Simulation summary

1. In<sub>2</sub>O<sub>3</sub> (amorphous), In atom (bonded to 6 O; 3.72 Å from the defect) at an O vacancy holding one H (charge +1; as H on metal; the missing O was bonded to 4 In; nearest metals In at 1.9 Å, In at 2.2 Å, In at 2.3 Å, In at 2.5 Å and In at 3.7 Å): HSE06 on r²SCAN geometries (remark: such values missed their lab check, which had only other elements; a learned potential made the glass) QCC C_Q for In-115 -138 MHz
2. H-passivated Si(100)-2×1 with each dimer atom bonded to one H, reaction SiH4 → SiH3* + H* (opening one of the surface's Si-Si bonds), supercell area of 1.18 nm²: optB88-vdW//r²SCAN+rVV10 (remark: r2SCAN+rVV10 missed its lab check on barriers) E<sub>a</sub> from the adsorbed state 2.28 eV, ΔE<sub>TS</sub> (vs. separated reactants) 2.01 eV
3. W (space group Im-3m, cubic), free-standing (110) slab, 0.45 nm thick,, 2-atomic-layer film with current flowing along [001] at 300 K: PBEsol + non-self-consistent spin-orbit coupling on rescaled r²SCAN geometries (remark: not checked against measurements) ballistic Landauer conductance per unit width at μ − E<sub>F</sub> = -0.2 eV 7.72 G₀/nm, ballistic Landauer conductance per unit width at μ − E<sub>F</sub> = -0.1 eV 8.43 G₀/nm, ballistic Landauer conductance per unit width at μ − E<sub>F</sub> = +0.1 eV 9.17 G₀/nm, ballistic Landauer conductance per unit width at μ − E<sub>F</sub> = +0.2 eV 8.55 G₀/nm
4. reaction SiH<sub>2</sub>I<sub>2</sub>⁺(g, rearranged) → SiH<sub>2</sub>I(g) + I⁺(g): ωB97M-V//ωB97X-D3(BJ) (remark: not checked against measurements) reaction energy for dissociation at 0 K 4.06 eV